AlGa3P2Bi2 (space group C2)
functional: DFT-HSE06
alloy formation enthalpy from the I-42d parent compounds Al2PBi and Ga2PBi: 2.198 meV atom⁻¹